single gas-phase pair of neutral Al and Sn atoms, most stable electronic state found within the spin-unrestricted approach by scalar-relativistic r²SCAN => total spin squared ⟨S²⟩ at an interatomic distance of 1.2 Å 0.76, total spin squared ⟨S²⟩ at an interatomic distance of 1.3 Å 0.76, total spin squared ⟨S²⟩ at an interatomic distance of 1.4 Å 0.76, total spin squared ⟨S²⟩ at an interatomic distance of 1.5 Å 0.77, total spin squared ⟨S²⟩ at an interatomic distance of 1.6 Å 0.77, total spin squared ⟨S²⟩ at an interatomic distance of 1.8 Å 0.77
an isolated pair of neutral Mg and As atoms, lowest electronic state found, spin-unrestricted by scalar-relativistic r²SCAN => total spin squared ⟨S²⟩ at an interatomic distance of 1.8 Å 0.82, total spin squared ⟨S²⟩ at an interatomic distance of 2 Å 0.84, total spin squared ⟨S²⟩ at an interatomic distance of 2.2 Å 0.89, total spin squared ⟨S²⟩ at an interatomic distance of 2.4 Å 3.76
single gas-phase pair of neutral Tc and Rh atoms, most stable electronic state found within the spin-unrestricted approach by scalar-relativistic r²SCAN => total spin squared ⟨S²⟩ at an interatomic distance of 1.3 Å 2.01, total spin squared ⟨S²⟩ at an interatomic distance of 1.4 Å 0.54, total spin squared ⟨S²⟩ at an interatomic distance of 1.5 Å 0.46, total spin squared ⟨S²⟩ at an interatomic distance of 1.6 Å 0.44, total spin squared ⟨S²⟩ at an interatomic distance of 1.8 Å 6.16, total spin squared ⟨S²⟩ at an interatomic distance of 2 Å 6.34
single gas-phase pair of neutral Ni and Cd atoms, most stable electronic state found within the spin-unrestricted approach by scalar-relativistic r²SCAN => total spin squared ⟨S²⟩ at an interatomic distance of 1.3 Å 0.00, total spin squared ⟨S²⟩ at an interatomic distance of 1.4 Å 0.14, total spin squared ⟨S²⟩ at an interatomic distance of 1.5 Å 0.18, total spin squared ⟨S²⟩ at an interatomic distance of 1.6 Å 0.20, total spin squared ⟨S²⟩ at an interatomic distance of 1.8 Å 0.42, total spin squared ⟨S²⟩ at an interatomic distance of 2 Å 2.03
single gas-phase pair of neutral Ca and Sr atoms, most stable electronic state found within the spin-unrestricted approach by scalar-relativistic r²SCAN => total spin squared ⟨S²⟩ at an interatomic distance of 0.25 Å 2.03, total spin squared ⟨S²⟩ at an interatomic distance of 0.3 Å 2.17, total spin squared ⟨S²⟩ at an interatomic distance of 0.35 Å 2.02, total spin squared ⟨S²⟩ at an interatomic distance of 0.4 Å 0.00, total spin squared ⟨S²⟩ at an interatomic distance of 0.45 Å 0.00, total spin squared ⟨S²⟩ at an interatomic distance of 0.5 Å 0.00
single gas-phase pair of neutral Li and Ti atoms, most stable electronic state found within the spin-unrestricted approach by scalar-relativistic r²SCAN => total spin squared ⟨S²⟩ at an interatomic distance of 0.07 Å 8.76, total spin squared ⟨S²⟩ at an interatomic distance of 0.1 Å 8.75, total spin squared ⟨S²⟩ at an interatomic distance of 0.125 Å 8.75, total spin squared ⟨S²⟩ at an interatomic distance of 0.15 Å 0.75, total spin squared ⟨S²⟩ at an interatomic distance of 0.2 Å 0.75, total spin squared ⟨S²⟩ at an interatomic distance of 0.25 Å 0.75
an isolated pair of neutral He and O atoms, lowest electronic state found, spin-unrestricted by scalar-relativistic r²SCAN => total spin squared ⟨S²⟩ at an interatomic distance of 1.2 Å 0.00, total spin squared ⟨S²⟩ at an interatomic distance of 1.3 Å 2.01, total spin squared ⟨S²⟩ at an interatomic distance of 1.4 Å 2.01, total spin squared ⟨S²⟩ at an interatomic distance of 1.5 Å 2.01, total spin squared ⟨S²⟩ at an interatomic distance of 1.6 Å 2.01, total spin squared ⟨S²⟩ at an interatomic distance of 1.8 Å 2.01
single gas-phase pair of neutral Rh and La atoms, most stable electronic state found within the spin-unrestricted approach by scalar-relativistic r²SCAN => total spin squared ⟨S²⟩ at an interatomic distance of 0.35 Å 0.00, total spin squared ⟨S²⟩ at an interatomic distance of 0.4 Å 0.00, total spin squared ⟨S²⟩ at an interatomic distance of 0.45 Å 0.00, total spin squared ⟨S²⟩ at an interatomic distance of 0.5 Å 2.00, total spin squared ⟨S²⟩ at an interatomic distance of 0.6 Å 6.03, total spin squared ⟨S²⟩ at an interatomic distance of 0.7 Å 2.01
single gas-phase pair of neutral S and V atoms, most stable electronic state found within the spin-unrestricted approach by scalar-relativistic r²SCAN => total spin squared ⟨S²⟩ at an interatomic distance of 0.5 Å 1.13, total spin squared ⟨S²⟩ at an interatomic distance of 0.6 Å 3.76, total spin squared ⟨S²⟩ at an interatomic distance of 0.7 Å 1.41, total spin squared ⟨S²⟩ at an interatomic distance of 0.8 Å 3.76, total spin squared ⟨S²⟩ at an interatomic distance of 0.9 Å 8.75, total spin squared ⟨S²⟩ at an interatomic distance of 1 Å 8.75
single gas-phase pair of neutral Cu and W atoms, most stable electronic state found within the spin-unrestricted approach by scalar-relativistic r²SCAN => total spin squared ⟨S²⟩ at an interatomic distance of 0.8 Å 3.77, total spin squared ⟨S²⟩ at an interatomic distance of 0.9 Å 3.77, total spin squared ⟨S²⟩ at an interatomic distance of 1 Å 3.78, total spin squared ⟨S²⟩ at an interatomic distance of 1.1 Å 8.76, total spin squared ⟨S²⟩ at an interatomic distance of 1.2 Å 8.76, total spin squared ⟨S²⟩ at an interatomic distance of 1.3 Å 8.77
single gas-phase pair of neutral Cu and Ru atoms, most stable electronic state found within the spin-unrestricted approach by scalar-relativistic r²SCAN => total spin squared ⟨S²⟩ at an interatomic distance of 2.2 Å 3.80
an isolated pair of neutral Cd and Xe atoms, lowest electronic state found, spin-unrestricted by scalar-relativistic r²SCAN => total spin squared ⟨S²⟩ at an interatomic distance of 1.4 Å 0.00, total spin squared ⟨S²⟩ at an interatomic distance of 1.5 Å 0.00, total spin squared ⟨S²⟩ at an interatomic distance of 1.6 Å 0.00, total spin squared ⟨S²⟩ at an interatomic distance of 1.8 Å 0.00, total spin squared ⟨S²⟩ at an interatomic distance of 2 Å 0.00, total spin squared ⟨S²⟩ at an interatomic distance of 2.2 Å 0.00